{"compound": "Ca2MnTcN4", "space_group": "Pmmn", "method": "r²SCAN", "electron mass parallel to the b-axis [m_0]": 0.67, "electron effective mass me* along the a direction [m_0]": 0.83, "electron effective mass along c [m_0]": 1.2}